Formula & System & Method & Remark & Result \\
\hline
freestanding (011)-oriented monoclinic Hf$_{0.5}$Zr$_{0.5}$O$_2$ (P21/c) thin film with a thickness of 8 cation layers & alternating Hf/Zr planes, under -3% in-plane biaxial strain, no adsorbates & HSE06 on r²SCAN+rVV10 geometries & not checked against measurements; the k-mesh can miss a band edge & ionization energy of the surface with the higher vacuum level 8.03 eV; ionisation energy I measured to the lower of the slab's two vacuum levels 7.93 eV; electron affinity (EA) at the higher-vacuum-level face 2.58 eV; electron affinity χ at the face with the lower vacuum level 2.49 eV; calculated band gap (counting any surface states) 5.45 eV \\
freestanding (011)-oriented HfO$_2$ thin film 4 cation layers thick, cut from the ferroelectric orthorhombic Pca2_1 phase & polar axis along c, 3 H$_2$O adsorbed on each surface and 1 H⁺ transferred from the positive to the negative surface per 37 Å² cell & HSE06 on r²SCAN+rVV10 geometries & not checked against measurements; some molecules are loosely bound and turn easily; sensitive to the arrangement of H; the k-mesh can miss a band edge & ionisation energy of the positively polarised face 7.33 eV; ionisation energy I of the surface with negative bound charge 7.41 eV; EA (positive polar face) 1.16 eV; E$_{vac}$ − E$_{CBM}$ at the negative polar face 1.25 eV; calculated band gap (counting any surface states) 6.16 eV \\
nonpolar o-phase (Pbcn) ZrO$_2$ (111) film with 4 layers of metal ions and vacuum on both sides & 5.0 x 5.6 x 5.2 Å reference cell for hkl, uncovered surfaces & r²SCAN+rVV10 & not checked against measurements; the Pbcn crystal isn't quite a minimum; it may have no barrier to the lower form; only metastable; the k-mesh can miss a band edge & ionization energy averaged over both surfaces 7.05 eV; electron affinity averaged over both surfaces 2.62 eV; calculated band gap (counting any surface states) 4.44 eV \\